In2GaTl2Sb5 (Imm2); LAK (remark: doubtful: it includes the strain energy of another functional's geometry); E_form: -0.14 eV per atom